First-principles data

## NiPt2CoSi4 in Pm, no. 6, ε_[001] = -1%, uniaxial
PET-OMat-S (machine-learned potential) results
mean atomic volume: 13.5 Å^3/atom

## RbNb2O5 in Cmmm, -0.75% biaxial strain in the (001) plane
rev-vdW-DF2 results
mean atomic volume: 12.7 Å^3/atom